Calculated properties

Q: What does PBEsol ΔSCF on r2SCAN+rVV10 geometries give for a surface Ti atom (bonded to 2 O and 3 N, and to O of the adsorbate; 1.1 Å below the adsorbate-free surface's top heavy atom; one of 3 alike) beside reacted butanal (turned into C4H9O2 (with OH from the slab, on Ti)) on TiN(111) slab capped by a complete O plane in place of the next N plane, with one O–H bond per three capping O atoms (coverage 1.08 × 10¹⁴ cm⁻²) (remark: its lab check passed, but had no case like this; an idealized termination; its calibration, in a metal, may not carry over; other products may be lower)?
A: The core-level Ti 2p3/2 binding energy (from the Fermi level, calibrated to one measured line) is 454.98 eV.